DFT results

Sr₂Ni₂As₂N (C2/m, monoclinic), (010) slab, 9.9 Å thin film by r²SCAN+rVV10 => near-Fermi-level density of states (DOS, window half-width ≈ 0.2 eV) 0.553 states/eV per atom
AsS₂ (C2, monoclinic), two-dimensional structure, thickness 1 layer by r²SCAN+D3(BJ) => directionally averaged hole effective mass (harmonic mean) 0.535 mₑ
ZrPdGe (P2₁/m, monoclinic), (010) slab, 5.9 Å thin film by DFT (PBEsol) => E_vac − EF 4.3 eV
Ti2Ni2Sn (P42/mnm), (100) surface, 13.5 Å film by GAM (remark: doubtful: it includes the strain energy of another functional's geometry) => E_surf 2.2 J/m^2